Computed values

At the rev-vdW-DF2//r2SCAN+rVV10 level, the reaction [C5H4N]* + MoO2Cl2 → Cl* + [C5H4N]MoO2Cl* at a full inhibitor layer of pyridine (bound by pyridine → C5H4N* + ½ H2; 4.2 per nm²) on clean Pt(111) surface (1.67 nm² periodic slab model) (remark: not checked against measurements) shows a reaction energy before product desorption, relative to the separated reactants of 0.66 eV. According to transition-state theory on optB88-vdW//r2SCAN+rVV10, the reaction Mo(CO)6 → Mo(CO)5* + CO at a full inhibitor layer of octylphosphonic acid (bound by OctPO3H2 + OH* → PC8H18O3* + H2O; 4.1 per nm²) on a-SiO2 slab with 4.1 surface OH per nm² (at a gas pressure of 10 Pa, in a 1.45 nm² simulation cell) (remark: not checked against measurements; from a constrained structure, not a true saddle; one patch of a glass that a learned potential made; the final products' energy is unknown; the slab has a lower form; with estimated vibrations) has a base-10 logarithm of the per-site net rate in s⁻¹ at 150 °C, assuming no competing reactions of -67.5, a base-10 logarithm of the per-site net rate in s⁻¹ at 250 °C, assuming no competing reactions of -54.7 and a base-10 logarithm of the per-site net rate in s⁻¹ at 350 °C, assuming no competing reactions of -46.0. According to r2SCAN+rVV10, the reaction C2H3O2* + H2O → AcOH + OH* at a full inhibitor layer of acetic acid (bound by AcOH + OH* → C2H3O2* + H2O; 6.7 per nm²) on a-HfO2 slab with 6.7 surface OH per nm² (1.19 nm² periodic slab model) (remark: this method missed its lab check on layers' densities and losses; one patch of a glass that a learned potential made) has a reaction energy before product desorption, relative to the separated reactants of 0.25 eV, an overall energy change of reaction from isolated reactants to isolated products of 1.03 eV and a desorption energy of the gaseous by-product of 0.78 eV. At the r2SCAN+rVV10 level, the reaction HfCl4 → HfCl3* + Cl* at a full inhibitor layer of CF3C2H4SH (bound by CF3C2H4SH → C3H4SF3* + ½ H2; 6.1 per nm²), less one molecule per cell, on clean Cu(111) surface (1.48 nm² periodic slab model) (remark: not checked against measurements; the inhibitors move aside, over an unknown barrier; the reference layer relaxed to a lower form; the top may be a constrained point on the way into the layer) shows a ΔETS (vs. separated reactants) of 0.96 eV, an activation barrier from the adsorbed state of 1.41 eV and a transition-state energy difference between the inhibited and uninhibited surfaces (inhibited − uninhibited, each at its best site) of 2.08 eV. According to r2SCAN+rVV10, the reaction [C11H19O2]* + Ru(EtCp)2 → EtCp* + [C11H19O2]Ru(EtCp)* (Ru(EtCp)2 = bis(ethylcyclopentadienyl)ruthenium) at a full inhibitor layer of 2,2,6,6-tetramethyl-3,5-heptanedione (enol) (bound by Hthd → C11H19O2* + ½ H2; 1.7 per nm²), less one molecule per cell, on bare TiN(100) (1.78 nm² cell) (remark: not checked against measurements; from a constrained structure, not a true saddle; its electronic state is in doubt) has a ΔETS (vs. separated reactants) of 4.14 eV and an activation barrier from the adsorbed state of 5.54 eV. At the ωB97M-V//r2SCAN+rVV10 level, tricarbonyl(trimethylenemethane)ruthenium adsorbed on a full inhibitor layer of pinacolborane (bound by HBpin + H* → BC6H12O2* + H2; 1.7 per nm²) on amorphous Si3N4 with surface densities of 4.3 NH2 and 4.3 NH per nm² (1.16 nm² periodic slab model) (remark: not checked against measurements; one patch of a glass that a learned potential made; the slab has a lower form) shows a molecular ΔE_ads (negative for binding) of -0.64 eV. At the transition-state theory on ωB97M-V//r2SCAN+rVV10 level, the reaction Mo(CO)6 → Mo(CO)5* + CO on hydroxyl-covered wurtzite ZnO(0001) (bridging OH coverage 5.6 nm⁻²) (at a gas pressure of 10 Pa, in a 1.08 nm² simulation cell) (remark: r2SCAN+rVV10 missed its lab check on sticking probabilities; the polar slab has an unscreened field) shows a base-10 logarithm of the per-site net rate in s⁻¹ at 150 °C, assuming no competing reactions of -6.0, a base-10 logarithm of the per-site net rate in s⁻¹ at 250 °C, assuming no competing reactions of -4.8, a base-10 logarithm of the per-site net rate in s⁻¹ at 350 °C, assuming no competing reactions of -4.0 and a base-10 logarithm of the per-site net rate in s⁻¹ at 450 °C, assuming no competing reactions of -3.4. According to optB88-vdW//r2SCAN+rVV10, the reaction [C2H5O]* + MoF6 → F* + [C2H5O]MoF5* at a full inhibitor layer of ethanol (bound by EtOH → C2H5O* + ½ H2; 6.7 per nm²), less one molecule per cell, on bare W(110) (1.48 nm² cell) (remark: not checked against measurements; other bonds change too; the reference layer relaxed to a lower form) has a reaction energy before product desorption, relative to the separated reactants of -2.51 eV and an overall energy change of reaction from isolated reactants to isolated products of -0.37 eV. At the transition-state theory on optB88-vdW//r2SCAN+rVV10 level, the reaction TiBr4 → TiBr4* (between the inhibitors) at a full inhibitor layer of butanethiol (bound by BuSH → C4H9S* + ½ H2; 5.7 per nm²), less one molecule per cell, on clean Ru(0001) surface (at a gas pressure of 10 Pa, in a 1.57 nm² simulation cell) (remark: not checked against measurements; from a constrained structure, not a true saddle; the adsorbed precursor is ionized, so this holds only at about one per cell; the inhibitors move aside, over an unknown barrier; the top may be a constrained point on the way into the layer; with estimated vibrations) shows a log10 of the rate constant from the adsorbed state in s⁻¹ at 400 °C of 2.4. According to rev-vdW-DF2//r2SCAN+rVV10, the reaction HfCl4 → HfCl3* + Cl* at a full inhibitor layer of (dimethylamino)trimethylsilane (bound by SiMe3(NMe2) + H* → SiC3H9* + C2H7N; 2.8 per nm²), less one molecule per cell, on Co native oxide surface model: wurtzite CoO(0001), 5.7 OH/nm², all bridging (1.40 nm² periodic slab model) (remark: not checked against measurements; this method nearly closes the oxide's gap) has a ΔETS (vs. separated reactants) of -2.75 eV, an activation barrier from the adsorbed state of 0.23 eV, a transition-state energy difference between the inhibited and uninhibited surfaces (inhibited − uninhibited, each at its best site) of -0.40 eV and a reaction energy before product desorption, relative to the separated reactants of -3.02 eV. According to RPBE//r2SCAN+rVV10, H2 adsorbed on a full inhibitor layer of benzenethiol (bound by PhSH → C6H5S* + ½ H2; 2.0 per nm²) on clean Mo(110) surface (1.54 nm² periodic slab model) (remark: r2SCAN+rVV10 missed its lab check on layers' densities and losses; includes a rearrangement of the surface) has a molecular ΔE_ads (negative for binding) of 0.13 eV.